Simulation summary

Task: estimate the r²SCAN result for the (170) surface of MnFeB3 [Cmcm].
Answer: specific surface energy 2.02 J m-2

Task: estimate the r2SCAN+rVV10 result for a (20-1)-oriented surface of copper scandium telluride (Cu2ScTe3) [C2/m].
Answer: specific surface energy 0.35 J m-2

Q: What does GGA-PBEsol give for a (01-18)-oriented surface of praseodymium nitride (Pr4N3) [R-3m]?
A: The specific surface energy is 0.86 J m-2.

Task: estimate the r²SCAN result for the (101) surface of Sc4O4SeS2 [Amm2] (remark: may be polar).
Answer: specific surface energy 0.79 J m-2

Task: estimate the r²SCAN result for intermetallic La3Cu2(110) [I4/mmm].
Answer: specific surface energy 0.86 J m-2

Task: estimate the r²SCAN result for intermetallic ScZn12(112) [I4/mmm].
Answer: specific surface energy 1.12 J m-2

Task: estimate the r²SCAN result for a (10-11)-oriented surface of vanadium platinum carbide (V2PtC) [P63/mmc].
Answer: specific surface energy 2.46 J m-2

Task: estimate the r²SCAN result for half-Heusler TaRuSb(110).
Answer: specific surface energy 2.04 J m-2

Q: What does r²SCAN give for the (001) surface of Ag2HgGeTeS3 [Cm] (remark: may be polar)?
A: The specific surface energy is 0.73 J m-2.

Q: What does r2SCAN+rVV10 give for a (010)-oriented surface of titanium vanadium oxide (TiV2O4) [Cmmm]?
A: The specific surface energy is 1.47 J m-2.

Task: estimate the GGA-PBEsol result for intermetallic LiCa3Ga3(100) [C2/m].
Answer: specific surface energy 0.73 J m-2

Task: estimate the r²SCAN result for a (210)-oriented surface of sodium erbium titanium oxide (NaErTi2O6) [Pmn21].
Answer: specific surface energy 1.19 J m-2

Q: What does r²SCAN give for intermetallic Fe2Co3(107) [I4/mmm]?
A: The specific surface energy is 2.81 J m-2.

Task: estimate the r²SCAN result for a (213)-oriented surface of lanthanum osmium germanide (LaOsGe3) [I4mm].
Answer: specific surface energy 1.32 J m-2

Q: What does r²SCAN give for a (22-1)-oriented surface of calcium vanadium oxide (Ca2V3O8) [C2/m]?
A: The specific surface energy is 0.83 J m-2.

Q: What does r²SCAN give for a (0001)-oriented surface of scandium nitride (Sc8N5) [R-3m]?
A: The specific surface energy is 1.48 J m-2.